Simulation summary

formula & case & method & remark & result \\
\hline
Cl-covered Si$_{0.5}$Ge$_{0.5}$(100)(2×1) (two Cl per dimer, one on each atom) & recoil ejection of SiCl from the surface, single trajectory, recoil energy 7.69 eV, whole SiCl group kicked along the outward surface normal, 3 Si–Ge bonds to the surface, group's Si atom 2.03 Å below the topmost atom, 1.22 nm² cell, 0 K & r2SCAN molecular dynamics & - & height gain of the SiCl after 125.2 fs 3.57 Å; height gain of the SiCl after 150.55 fs 4.03 Å; height gain of the SiCl after 179.85 fs 4.52 Å \\
the gas-phase reaction AsH2Et → AsH2 + Et & - & a collision-limit estimate on r2SCAN-D4//PBE0-D3(BJ) & not checked against measurements & log10 of the upper limit to the high-pressure-limit rate constant (s⁻¹) at 200 °C -6.3; log10 of the upper limit to the high-pressure-limit rate constant (s⁻¹) at 300 °C -1.9; log10 of the upper limit to the high-pressure-limit rate constant (s⁻¹) at 400 °C 1.2 \\